F2 on the pristine bixbyite In2O3 (111) surface, not dissociated, surface concentration 0.56E14 cm-2 by r²SCAN+rVV10 (remark: at best metastable, as a reacted form is lower in r2SCAN+rVV10) => net Bader charge on the adsorbate -0.31 e, vacuum level shift on adsorption 0.36 eV
Co(CH3N(CH3)CH2CHN(CH3)CH3)Cl2 adsorbed on Co/Si-terminated CoSi2(110) by rev-vdW-DF2 (remark: some starts fell apart, so it may be short-lived) => net Bader charge on the adsorbate -1.03 e, work function change on adsorption (one adsorbate per 1.62 nm²) -1.22 eV, highest harmonic wavenumber of the adsorbate 3069 cm-1
(CH3)2NNH2 on Me-amd-precovered Ru(0001) (3.1 Me-amd/nm²), 1.59 nm² cell, Me-amd: N,N'-dimethylacetamidinate by rev-vdW-DF2 => net Bader charge on the adsorbate 0.02 e, work function change on adsorption -0.25 eV, highest harmonic wavenumber of the adsorbate 3305 cm-1
SiMe4 adsorbed on fluorinated rutile TiO2(110), with 5.2 terminal F and 5.2 bridging F per nm², not dissociated, surface concentration 0.87E14 cm-2 by r²SCAN+rVV10 (remark: the surface is metastable, as it has a lower form) => net Bader charge on the adsorbate 0.04 e, vacuum level shift on adsorption -0.09 eV
H adatom on Al-terminated RuAl(100) at an H precoverage of 20.5 nm⁻², cell cross-section 1.07 nm^2 by rev-vdW-DF2 => net Bader charge on the adsorbate -0.66 e, work function change on adsorption 0.30 eV, highest harmonic wavenumber of the adsorbate 1862 cm-1
SiMe3(NMe2) adsorbed on bare Re(0001), coverage 0.95 per nm², intact by r²SCAN+rVV10 => net Bader charge on the adsorbate -0.01 e, work function change on adsorption -1.52 eV
Al(CH3)I adsorbed on the Al/Cu-terminated (101) surface of θ-CuAl2 by rev-vdW-DF2 => net Bader charge on the adsorbate 0.21 e, work function change on adsorption (one adsorbate per 1.41 nm²) -0.10 eV, highest harmonic wavenumber of the adsorbate 3012 cm-1
Zr(CH3O)(MeCp)2 adsorbed on Al-terminated D023-ZrAl3(110) by rev-vdW-DF2 (remark: some starts fell apart, so it may be short-lived) => net Bader charge on the adsorbate -0.22 e, work function change on adsorption (one adsorbate per 2.45 nm²) -0.64 eV, highest harmonic wavenumber of the adsorbate 3149 cm-1